Simulation summary

V2AlC (P63/mmc), vacancy-mediated Au diffusion, on the Al sublattice, in a pair with one Al vacancy by PBEsol on r2SCAN geometries (remark: not checked against measurements) -> vacancy–solute binding energy, positive for attraction -0.01 eV
Nb2N (P-31m), vacancy-mediated Hf diffusion, on the Nb sublattice, in a pair with one Nb vacancy by r²SCAN (remark: not checked against measurements) -> vacancy–solute binding energy, positive for attraction 0.01 eV
MoC (P-6m2), vacancy-mediated Zn diffusion, on the Mo sublattice, in a pair with one Mo vacancy by optB86b-vdW on r2SCAN geometries (remark: not checked against measurements; the host rearranges differently round the pair and the lone vacancy) -> vacancy–solute binding energy, positive for attraction 0.56 eV
Mo2C (Pbcn), Nb migration by the vacancy mechanism, on Mo's site, paired with a vacancy of Mo, axes a < c < b by PBEsol on r2SCAN geometries (remark: not checked against measurements) -> vacancy–solute binding energy, positive for attraction 0.02 eV
NbC (Fm-3m), vacancy-mediated Cr diffusion, on the Nb sublattice, in a pair with one Nb vacancy by PBEsol on r2SCAN geometries (remark: not checked against measurements; the ideal crystal is unstable in this method) -> vacancy–solute binding energy, positive for attraction 0.07 eV
OsAl (Pm-3m), Rh migration by the vacancy mechanism, on Al's site, paired with a vacancy of Al by PBEsol on r2SCAN geometries (remark: not checked against measurements; a lower, disordered structure isn't counted; in the lowest pair an atom of Os has filled the Al vacancy and left its own site empty) -> vacancy–solute binding energy, positive for attraction 0.92 eV
Mo3Si (Pm-3n), vacancy-mediated La diffusion, on the Mo sublattice, in a pair with one Mo vacancy by RPBE on r2SCAN geometries (remark: not checked against measurements) -> vacancy–solute binding energy, positive for attraction 2.95 eV
Ru2Al3 (I4/mmm), Mo migration by the vacancy mechanism, on Al's site, paired with a vacancy of Al by PBEsol on r2SCAN geometries (remark: not checked against measurements) -> vacancy–solute binding energy, positive for attraction 0.22 eV
CoSi2 (Fm-3m), vacancy-mediated Pt diffusion, starting from an Pt_Si–V_Si pair, whose minimum-energy arrangement puts Pt on the Co sublattice by optB86b-vdW on r2SCAN geometries (remark: not checked against measurements; a structure wasn't relaxed in its final electronic state; the host rearranges differently round the pair and the lone vacancy) -> vacancy–solute binding energy, positive for attraction 0.78 eV
NbN (P-6m2), vacancy-mediated Zr diffusion, on the Nb sublattice, in a pair with one Nb vacancy by optB86b-vdW on r2SCAN geometries (remark: not checked against measurements) -> vacancy–solute binding energy, positive for attraction 0.35 eV
AuAl2 (Fm-3m), vacancy-mediated Zr diffusion, on the Al sublattice, in a pair with one Al vacancy by r²SCAN (remark: not checked against measurements) -> vacancy–solute binding energy, positive for attraction 0.22 eV
ScAl (Pm-3m), vacancy-mediated K diffusion, on the Al sublattice, in a pair with one Al vacancy by optB86b-vdW on r2SCAN geometries (remark: not checked against measurements) -> vacancy–solute binding energy, positive for attraction 0.45 eV